According to RPBE on rescaled r²SCAN geometries, P trapped at a vacancy of Ti in TiAlN2 (I41/amd) (P next to 3 N, one Al atom moved from its own site to a site of Ti) (remark: not checked against measurements; the small cell strains the interstitial, raising its energy; the lone vacancy reconstructs, with one Al atom moved from its own site to a site of Ti) has a binding energy of interstitial P to the vacancy (positive if they attract, without zero-point energy) of 3.35 eV and a binding energy of interstitial P to the vacancy (positive if they attract, with zero-point energy from r2SCAN) of 3.37 eV.